Calculated properties

Formula; Space group; System; Theory; Remark; Result; measured
ZnS; P63mc; at 10 GPa; DFT (PBEsol); -; static dielectric constant 8.1; ZnS (sphalerite, F-43m) at ambient pressure: static permittivity 8
tetragonal BiCuOPd; P4/nmm, #129; -; LDA (VWN); -; density of states within about 0.2 eV of the Fermi level 0.515 states/eV per atom; -
monoclinic CaO5Ti2; C2, #5; -; DFT (PBEsol); -; "lowest optical phonon at the zone centre (negative if imaginary) -82.19 cm⁻¹; mean electronic relative permittivity 5.387; long-wavelength refractive index (mean over directions) 2.321"; -
monoclinic GaSe4Ta; P2/c, #13; with the lattice vectors of InTaSe4; r2SCAN meta-GGA; -; lowest optical phonon at the zone centre (negative if imaginary) -74.51 cm⁻¹; -
orthorhombic CoCuSn8; C222, #21; -; DFT (PBEsol); -; "density of states within about 0.2 eV of the Fermi level 0.409 states/eV per atom; shear modulus (Hill average) 28.54 GPa; Young's modulus (Hill average) 74.90 GPa; Poisson's ratio (Hill average) 0.312; longitudinal speed of sound in a polycrystal 3.630 km/s; transverse speed of sound in a polycrystal 1.897 km/s"; -
tetragonal Cu3IrPt2; P4/mmm, #123; -; HSE06 hybrid DFT; -; calculated band gap 0.00 eV; -
monoclinic AlIrLi2O4; P2/m, #10; (100) in-plane biaxial strain of -1%; vdW-DF-cx; -; volume 9.0 Å³ per atom; -
tetragonal ordered CuIn0.5Ga0.5Se2; I-42m, #121; -; PET-OMat-S (machine-learned potential); -; volume 23.9 Å³ per atom; -
tetragonal Al7AuBa2; P-4m2, #115; -; AM05; -; density of states within about 0.2 eV of the Fermi level 0.360 states/eV per atom; -
orthorhombic Cu2Se2SnTe2Zn; Fmm2, #42; -; PET-OMAD-S (machine-learned potential); -; volume 25.3 Å³ per atom; -
rhombohedral ordered Sc0.5Ga0.5N; R3m, #160; with the lattice vectors of ScAlN2; DFT (PBEsol); without LO-TO splitting; highest zone-center phonon frequency 719 cm⁻¹; -
monoclinic Al4AsNP2; Cm, #8; -; MACE-MPA-0 (machine-learned potential); -; volume 18.2 Å³ per atom; -
trigonal CdCrF6In; P312, #149; with the lattice vectors of MoCdInF6; LAK; -; largest spin moment on one atom 2.851 μB; -
monoclinic CaO4Rb2Th; P2/m, #10; -; r2SCAN meta-GGA; without LO-TO splitting; highest zone-center phonon frequency 527 cm⁻¹; -
trigonal H6IrPbRb; P3m1, #156; with the lattice vectors of KPbIrH6; r2SCAN meta-GGA; -; static dielectric constant 21.8; -
rhombohedral In6O12W; R-3, #148; (0001) in-plane biaxial strain of -1.5%; r2SCAN meta-GGA; -; strain normal to the (0001) plane 1.377 %; -